Simulation summary

initially bare Al(111), after adsorbing 4.8 N per nm², 0.83 nm² cell / r2SCAN+rVV10 (remark: a rebuilt layer, which a real surface needn't reach; from a provisional projection) / mean N-Al ICOHP for added N bonded to 3 Al -6.56 eV / ICOBI_avg (N–Al) for added N with 3 N–Al bonds 0.78